DFT results

Task: estimate the r2SCAN+rVV10 with HSE06 band edges result for the point defect V<sub>Se</sub> in monoclinic InSe (in the growth environment that most promotes this defect).
Answer: defect formation energy at the valence band maximum (q = +2) 0.09 eV, defect formation energy at the valence band maximum (q = +1) 0.77 eV and defect formation energy at the valence band maximum (q = 0) 1.18 eV

Q: What does r2SCAN+rVV10 with HSE06 band edges give for the point defect Li<sub>Hg</sub> in monoclinic Cu<sub>2</sub>HgSeSiTe<sub>3</sub> [Cm] (in the growth environment that most promotes this defect)?
A: The defect formation energy at the valence band maximum (q = 0) is 0.55 eV and the defect formation energy at the valence band maximum (q = -1) is 0.57 eV.

Task: estimate the r2SCAN+rVV10 with HSE06 band edges result for Te vacancy in Cu2CdSnTeSe3 [Cm] (in the growth that favours it most) (remark: further charges may be stable).
Answer: defect formation energy at the valence band maximum (q = 0) 1.37 eV

Q: What does r2SCAN with HSE06 band edges give for the point defect P<sub>Si</sub> in trigonal BaO<sub>9</sub>Si<sub>4</sub> [P321] (6g site at (0.15, 0.66, 0.41), under growth conditions most favorable to the defect)?
A: The defect formation energy at the valence band maximum (q = +1) is -2.38 eV, the defect formation energy at the valence band maximum (q = 0) is 3.21 eV and the defect formation energy at the valence band maximum (q = -1) is 7.61 eV.